At the HISS+SOC level, Rb2NaTa3O9 (P-3m1, trigonal) shows an electron effective mass of 0.41 m0.
According to DFT (PBEsol), Ag2Zn (I4/mmm, tetragonal) (+2.4% biaxial strain in the (100) plane, other dimensions held) has a DOS within ~0.2 eV of EF of 0.287 states/eV per atom and an avg. Fermi velocity vF of 11.42 10⁵ m/s.